| crystal | space group | system | functional | remark | net magnetization [μB per atom] |
|---|---|---|---|---|---|
| MnBaSb₂ | I4/mmm | -0.75% [110] uniaxial strain | hybrid DFT (HSE06) | - | 0.00 |
| Pb₂CoCa₇O₁₂ | C2 | - | DFT (r2SCAN) | - | 0.14 |
| FeMg₃Sr₄F₁₆ | Cm | - | PBE+U | - | 0.17 |
| PbFe2OS2 | Pmmn | - | SCAN | - | 1.31 |
| W2V2S3Se5 | P3m1 | - | PBE+D3(BJ) | - | 0.13 |
| Pt₂Rh₂Gd | Fddd | - | PBE+U | - | 1.40 |
| Cr₄S₃OBr₄ | - | 2D sheet, +2% equibiaxial in-plane strain | HSE03 | - | 1.00 |
| fcc CrH₂ | - | - | DFT-PBE | not the ground state | 0.29 |